Calculated properties

At the transition-state theory on rev-vdW-DF2//r2SCAN+rVV10 level, the reaction O-H* + Ru(PhEt)(Et-chd) → O-Ru(PhEt)(Et-chd·H)* (Ru(PhEt)(Et-chd) = (1-ethyl-1,4-cyclohexadiene)(ethylbenzene)ruthenium) at a full inhibitor layer of (dimethylamino)trimethylsilane (bound by SiMe3(NMe2) + H* → SiC3H9* + C2H7N; 2.8 per nm²), less one molecule per cell, on amorphous SiO2 with 4.1 OH/nm² (at a gas pressure of 10 Pa, in a 1.45 nm² simulation cell) (remark: not checked against measurements; an unconfirmed saddle; one patch of a glass that a learned potential made; the slab has a lower form; with estimated vibrations) shows an Arrhenius activation energy referenced to the adsorbed state at 250 °C of 1.09 eV, a log10 of the forward rate constant from the adsorbed state (s⁻¹) at 250 °C of 2.4, a log10 of the reverse rate constant in s⁻¹ at 250 °C of 11.7 and a log10 of the forward rate per site in s⁻¹ at 250 °C, ignoring the reverse reaction of -6.1.